Calculated properties

Q: What does transition-state theory on PBEsol give for a single iridium atom on the (0001) face of magnesium (remark: the same calculation in r2SCAN+rVV10 missed its lab check on barriers; the adatom is metastable, as it's lower once it enters or rearranges the surface; the prefactor is assumed, and may be tenfold off; only a scale, as the barrier is under 3 kT)?
A: The per-path rate constant for adatom exchange with a surface atom at 25 °C is 4.6e+11 s⁻¹, the per-path rate constant for adatom exchange with a surface atom at 100 °C is 9.7e+11 s⁻¹, the per-path rate constant for adatom exchange with a surface atom at 250 °C is 2.5e+12 s⁻¹ and the per-path rate constant for adatom exchange with a surface atom at 400 °C is 4.4e+12 s⁻¹.

Task: estimate the transition-state theory on r²SCAN+rVV10 result for a single Mo adatom on Cu(110) under 3% of biaxial compression (remark: not checked against measurements; the adatom is metastable, as it's lower once it enters or rearranges the surface; the adatom is partly embedded, or the surface buckles under it; the prefactor is assumed, and may be tenfold off; only a scale, as the barrier is under 3 kT).
Answer: per-path rate constant for adatom exchange with a surface atom at 25 °C 4e+12 s⁻¹, per-path rate constant for adatom exchange with a surface atom at 100 °C 4.6e+12 s⁻¹, per-path rate constant for adatom exchange with a surface atom at 250 °C 5.3e+12 s⁻¹ and per-path rate constant for adatom exchange with a surface atom at 400 °C 5.8e+12 s⁻¹

Q: What does transition-state theory on RPBE with r²SCAN+rVV10's prefactor give for a single Cu adatom on Al(111) with 0.25 ML Pb substituted into the top layer (remark: not checked against measurements; the adatom is metastable, as it's lower once it enters or rearranges the surface; the added element's arrangement is assumed; the prefactor is assumed, and may be tenfold off)?
A: The per-path rate constant for adatom exchange with a surface atom at 25 °C is 78000 s⁻¹, the per-path rate constant for adatom exchange with a surface atom at 100 °C is 2.7e+06 s⁻¹, the per-path rate constant for adatom exchange with a surface atom at 250 °C is 1.6e+08 s⁻¹ and the per-path rate constant for adatom exchange with a surface atom at 400 °C is 1.5e+09 s⁻¹.

Task: estimate the transition-state theory on RPBE with r²SCAN+rVV10's prefactor result for a single In adatom on Au(100) (remark: the same calculation in r2SCAN+rVV10 missed its lab check on barriers; the prefactor is assumed, and may be tenfold off).
Answer: per-path rate constant for adatom exchange with a surface atom at 25 °C 1.1e+09 s⁻¹, per-path rate constant for adatom exchange with a surface atom at 100 °C 5.4e+09 s⁻¹, per-path rate constant for adatom exchange with a surface atom at 250 °C 3.2e+10 s⁻¹ and per-path rate constant for adatom exchange with a surface atom at 400 °C 8.5e+10 s⁻¹